Computed values

trigonal MgMoTe2Br2 (P3m1); r2SCAN; density-of-states mass of the electrons 2.12 mₑ; electron mass in the lightest direction 0.53 mₑ; electrons' distance to the next band at their edge 1.23 eV; density-of-states mass of the holes 2.42 mₑ; hole mass in the lightest direction 0.71 mₑ; hole mass in the heaviest direction 29.88 mₑ
SrZnO2 (Pnma); r2SCAN; density-of-states mass of the electrons 0.34 mₑ; electron mass in the lightest direction 0.31 mₑ; electron mass in the heaviest direction 0.39 mₑ; electrons' distance to the next band at their edge 1.68 eV; density-of-states mass of the holes 7.04 mₑ; hole mass in the lightest direction 0.84 mₑ